{"formula": "LaLu3S4TeSe", "sg": "P1", "xc": "optB88-vdW", "remark": "doubtful: it includes the strain energy of another functional's geometry", "mixing enthalpy with respect to C2/m Lu₄S₄TeSe and C2/m La₄S₄TeSe [meV atom⁻¹]": 19.32}